Calculated properties

With r2SCAN+rVV10, we obtain for the (110) surface of LiSnSe2 (space group Cm) (remark: perhaps lowered by a distortion) a surface formation energy of 0.42 J/m2.

Calculations on a (11-21) slab of ScFeGe (space group P-62m) with r2SCAN meta-GGA yield a surface formation energy of 1.55 J/m2.